Computed values

HSE06 gives hexagonal SrTa4O11 [P6322] (uniaxial strain ∥ [1-100]: -1%) a calculated E_g^dir of 5.187 eV.

PET-OMat-S (machine-learned potential) predicts that rhombohedral TaB3 [R-3m] has an isotropic shear modulus μ (Hill approximation) of 132.5 GPa, a Hill-averaged Young's modulus of 341.0 GPa, an elastic tensor component C11 of 484.4 GPa, an elastic tensor component C12 of 110.5 GPa, an elastic tensor component C13 of 169.3 GPa and an elastic tensor component C33 of 551.5 GPa.

PBEsol+SOC predicts that gillespite-type SrCrSi4O10 has a magnetic moment of 0.2 μ_B/atom.

r2SCAN+rVV10 gives HgAt2 [I-42d] a harmonic average of the effective mass of holes over crystal directions of 0.464 m0.

PBEsol gives tetragonal HfNb2WO10 [P4] (at p = 10 GPa) a threshold energy for strong absorption (10 per micrometer) of 3.567 eV, a reflectance R at λ = 589 nm of 20.21 %, a real refractive index (589 nm) of 2.634, an optical constant k at λ = 589 nm of 0.002, a real refractive index (193 nm) of 1.984 and an optical constant k at λ = 193 nm of 1.212.

r²SCAN gives trigonal In4B2P5Sb [P3m1] an E_form of 0.1 eV atom⁻¹.

PET-OMat-S (machine-learned potential) predicts that tetragonal BaLa2CdS5 [I4/mcm] has an elastic tensor component C44 of 10.10 GPa, an isotropic Poisson ratio (VRH) of 0.348, a longitudinal acoustic velocity (polycrystalline average) of 3.929 km/s, a speed of sound (shear waves, polycrystal) of 1.899 km/s and a Debye temperature derived from elastic moduli of 214.7 K.

r2SCAN+D3(BJ) gives triclinic C4H6Cl10Si4 [P-1] an E_form of -0.9 eV atom⁻¹.

r²SCAN predicts that a sheet of GeBiSbTe4 (remark: doubtful) has an electron affinity χ of 4.8 eV.

WC gives tetragonal Be4ZnTe5 [I-4m2] an average electron effective mass of 0.37 m0.

SevenNet-0 (machine-learned potential) predicts that Ag2Zn5Al [I4/mmm] (started as I4mm) has an E_form of -0.1 eV atom⁻¹.

HSE06 predicts that CsTlIn2Cl4 [P2/m] has a calculated E_g^dir of 2.983 eV.

r²SCAN predicts that tetragonal CuSn [I4/mmm] has a near-Fermi-level density of states (DOS, window half-width ≈ 0.2 eV) of 0.332 states/eV per atom and a mean carrier speed at the Fermi energy of 10.74 10⁵ m/s.

WC gives hexagonal SrPdO3 [P63/mmc] (remark: doubtful: it includes the strain energy of another functional's geometry) an E_form of -1.6 eV atom⁻¹.

r2SCAN+SOC predicts that BaZnBiSb [I4/mmm] has a near-Fermi-level density of states (DOS, window half-width ≈ 0.2 eV) of 0.202 states/eV per atom.

PET-OMat-S (machine-learned potential) gives monoclinic Hg2Ge2PAs3 [C2] (-1% equibiaxial strain in (001)) an energy relative to the unstrained structure of 1.601 meV per atom and an average in-plane stress (σ_xx + σ_yy)/2 (tensile > 0) of -1.020 GPa.